Computed values

free-standing HfO2 slab (parent phase: polar orthorhombic Pca21, orientation: (110), cation layers: 8), polar c axis, coverage of 1 HF per 36 Å² on each face by r²SCAN+rVV10 (remark: not checked against measurements; sensitive to the arrangement of H) => size of the vacuum-level shift from one face to the other 0.00 eV, shift in bulk-based ionization potential from the bare-slab value (averaged over both surfaces) 1.41 eV
free-standing (110) slab of tetragonal (P42/nmc) ZrO2 with 6 cation layers, indices for (a, b, c) = (3.6, 3.6, 5.2) Å, 2 NH3(ads) per 26 Å² on each side by PBEsol on r²SCAN+rVV10 geometries (remark: not checked against measurements; it may have no barrier to the lower form; sensitive to the arrangement of H; only metastable) => size of the vacuum-level shift from one face to the other 0.01 eV